| formula | symmetry | functional | bulk modulus [GPa] |
|---|---|---|---|
| AgCuIn2S2Te2 | C2 | MACE-MPA-0 (machine-learned potential) | 45 |
| NiAsS | Pmn21, orthorhombic | DFT-PBEsol | 130 |
| TaNbPt4Al6 | I4/mmm | DFT-PBEsol | 168 |
| LaAgZnAl2 | I-4m2, tetragonal | DFT-HSE06 | 75 |